DFT results

formula & space group & case & functional & result \\
\hline
RhPt$_{2}$Fe & I$\bar{4}$m2, #119 & - & HISS & electronic density of states near the Fermi level (within about 0.2 eV) 0.334 states/eV per atom; spin polarization near the Fermi level -29.25 %; maximum site-projected spin moment 3.631 μ_B \\
Ni$_{4}$Y$_{2}$MgSi$_{3}$ & P$\bar{4}$m2, #115 & +1% biaxial strain in the (110) plane & r2SCAN & electronic density of states near the Fermi level (within about 0.2 eV) 0.623 states/eV per atom; energy relative to the unstrained structure 1.833 meV/atom; direction-averaged in-plane stress σ$_{ip}$ (positive for tension) 1.945 GPa \\
Mn2Rh3Ge & P-3m1 & at 6 GPa & PBEsol & electronic density of states near the Fermi level (within about 0.2 eV) 0.315 states/eV per atom; spin polarization near the Fermi level 50.83 %; maximum site-projected spin moment 3.575 μ_B; magnetocrystalline anisotropy K per atom (K > 0 for an easy axis) 0.023 meV/atom; MAE per unit volume (positive for easy-axis anisotropy) 0.277 MJ/m³; element-resolved orbital moment for the most magnetic element 0.022 μ_B \\
CdCu$_{7}$ & Fm$\bar{3}$m, #225 & - & vdW-DF-cx & electronic density of states near the Fermi level (within about 0.2 eV) 0.313 states/eV per atom \\
Sn$_{5}$GeSi$_{4}$ & Cm, #8 & - & optPBE-vdW & electronic density of states near the Fermi level (within about 0.2 eV) 0.030 states/eV per atom \\
Ir3Te4 & R-3m & +1.6% biaxial strain in the (11-20) plane, other dimensions held & r2SCAN & electronic density of states near the Fermi level (within about 0.2 eV) 0.897 states/eV per atom; direction-averaged in-plane stress σ$_{ip}$ (positive for tension) 1.592 GPa \\
Cu$_{2}$Ag$_{2}$Ni$_{3}$ & C2/m, #12 & - & LDA & electronic density of states near the Fermi level (within about 0.2 eV) 1.008 states/eV per atom; maximum site-projected spin moment 0.000 μ_B \\
VTaZr$_{2}$Ge$_{2}$ & Immm, #71 & - & HSE06 & electronic density of states near the Fermi level (within about 0.2 eV) 0.339 states/eV per atom; VRH shear modulus G 88.01 GPa; Hill-averaged Young's modulus 223.8 GPa; Poisson's ratio (Hill) 0.271; aggregate compressional wave velocity V$_{P}$ 5.640 km/s; transverse sound velocity v$_{t}$ of the polycrystalline aggregate 3.160 km/s \\
Na3SbTe4 & C2/m & on the lattice of Ag3SbTe4 & r2SCAN & electronic density of states near the Fermi level (within about 0.2 eV) 0.772 states/eV per atom \\
NiTiGe & P$\bar{6}$2m, #189 & +0.8% biaxial strain in the (10-10) plane & optPBE-vdW & electronic density of states near the Fermi level (within about 0.2 eV) 0.701 states/eV per atom; energy relative to the unstrained structure 1.309 meV/atom; direction-averaged in-plane stress σ$_{ip}$ (positive for tension) 1.885 GPa \\
GaAg$_{3}$Ca$_{2}$ & R$\bar{3}$m, #166 & - & r²SCAN+rVV10 & electronic density of states near the Fermi level (within about 0.2 eV) 0.531 states/eV per atom \\
Cu$_{2}$PdSi & Amm2, #38 & - & PBEsol & electronic density of states near the Fermi level (within about 0.2 eV) 0.326 states/eV per atom; energy relative to the I4/mmm phase 14.96 meV/atom \\
CuAgTa & P4/nmm, #129 & -1.5% uniaxial strain along [100], other dimensions held & PBEsol & electronic density of states near the Fermi level (within about 0.2 eV) 0.414 states/eV per atom; energy relative to the unstrained structure 3.337 meV/atom; σ (uniaxial, tension positive) -4.490 GPa \\
Ir$_{6}$TiTa & P$\bar{6}$m2, #187 & - & PBEsol & electronic density of states near the Fermi level (within about 0.2 eV) 0.625 states/eV per atom \\
LaY2B6 & R-3m & - & MS2 & electronic density of states near the Fermi level (within about 0.2 eV) 0.417 states/eV per atom \\
GaAg$_{2}$Ca$_{3}$ & P4/mmm, #123 & -2% biaxial strain in the (100) plane & PBEsol & electronic density of states near the Fermi level (within about 0.2 eV) 0.620 states/eV per atom; direction-averaged in-plane stress σ$_{ip}$ (positive for tension) -1.459 GPa \\